DFT results

Within DFT (r2SCAN), Ti3Pd2Zn (P4mm) is found to have a reflection dip wavelength λ_dip of 670 nm and a reflectance at the dip of 54 %.
Ba3W2O9 (R-3m, No. 166) was studied in DFT (r2SCAN), where its electron effective mass for density of states calculations equals 1.1 m₀, its conduction-band effective DOS at room temperature equals 2.9e+19 cm⁻³, its gap to the next-higher conduction band equals 0.26 eV, its effective mass (holes) equals 4.2 m₀, its valence-band density-of-states effective mass equals 13 m₀ and its effective density of states in the valence band at room temperature equals 1.1e+21 cm⁻³.
Sb3Te2S (P-3m1, No. 164) was studied in r2SCAN+rVV10, where its 400–700 nm absorption cross section per volume of a sphere in water in the small-particle limit equals 6.9 μm²/μm³ and its 700–1350 nm absorption cross section per volume of a sphere in water in the small-particle limit equals 1.6 μm²/μm³.
LiCdInSe3 (Cm, No. 8) was studied in r2SCAN+rVV10, where its E(VB) − E(VB−1) equals 0.06 eV.
BaPtAgBi2 (P4/nmm) was studied in r2SCAN+rVV10, where its intraband plasma frequency equals 3.51 eV, its root-mean-square Fermi velocity equals 6.91 ×10⁵ m/s, its bulk resistivity × electron mean free path equals 28.5 ×10⁻¹⁶ Ω m², its min. plasma freq. equals 2.49 eV, its largest principal value of ωp equals 3.93 eV and its resistivity–mean free path product along the best axis equals 23.2 ×10⁻¹⁶ Ω m².
Within DFT (r2SCAN), ordered Rb0.5K0.5Ti2P3O12 (R-3, No. 148) is found to have a shortest P–O bond length of 1.53 Å, a shortest Ti–O bond length of 1.93 Å, a shortest K–O bond length of 2.75 Å and a shortest Rb–O bond length of 2.87 Å.
Rb2KMg2F7 (I4/mmm) was studied in r2SCAN + spin-orbit coupling, where its Eg (r2SCAN+SOC) equals 7.52 eV.
Within DFT (r2SCAN), Zr2Au3Al2 (C2/m, No. 12) is found to have a shortest Au–Al bond length of 2.54 Å and a shortest Zr–Al bond length of 2.88 Å.
C12H16MoO6S4 (P-1, No. 2) was studied in r2SCAN+rVV10, where its atomic volume equals 10 Å³ per atom.
Ti3Co2Pd2As4 (Pm, No. 6) was studied in DFT (r2SCAN), where its volume magnetization μ0M equals 0.094 T and its spin polarization ratio at the Fermi level equals -66 %.
Within hybrid DFT (HSE06), Ti2Pt2InSb (I-42d, No. 122) is found to have a calculated lowest direct bandgap of 1.28 eV, a calculated E_gap with SO coupling of 1.23 eV and a calculated minimum direct band gap with spin-orbit coupling of 1.23 eV.
Within r2SCAN+rVV10, K2DyTmTe4 (P2/m, No. 10) (remark: 4f levels left out) is found to have a calculated band-gap energy of 1.6 eV.